Calculated properties

1. rutile SnO2, neutral V_O center, 24-atom supercell, O-rich conditions: PBE defect formation energy 3.86 eV
2. 1T-SnS2, freestanding sheet, 2L: LDA (VWN) theoretical electronic band gap 1.34 eV; vs expt.: SnS2 (P-3m1): band gap = 2.27 eV (monolayer)
3. (110) rocksalt LaSe surface [Fm-3m, no. 225], slab thickness = 12.7 Å: MACE-MPA-0 (machine-learned potential) γ_surf 0.84 J m-2
4. Au2 Cu2 In1 Sn1 [I4mm, no. 107]: PET-MAD-S 1.6 (machine-learned potential) shear modulus (VRH average) 22.67 GPa, modulus of elasticity (Hill average) 63.05 GPa, elastic stiffness c11 112.9 GPa, elastic stiffness c12 77.73 GPa, elastic stiffness c13 88.26 GPa, elastic stiffness c33 145.7 GPa
5. Pt1 Se3 Te1 Ti1, As_Te center in a sheet, 1 out of 6: PBEsol substitutional energy 0.60 eV
6. F6 Fe1 Li3 [P-31m, no. 162]: PBE+U theoretical maximum gap around the Fermi energy 3.160 eV, theoretical occupied-unoccupied gap 3.160 eV
7. Ag [Fm-3m], (111) surface, 4.7 Å film: WC (remark: doubtful: it includes the strain energy of another functional's geometry) γ_surf 0.99 J m-2; vs expt.: Ag (Fm-3m): mean surface energy = 1.14 J/m² (crystal-vapour)
8. (10-10) NiAs-type MoN surface [P63/mmc, no. 194], slab thickness = 7.5 Å: PBEsol γ_surf 1.72 J m-2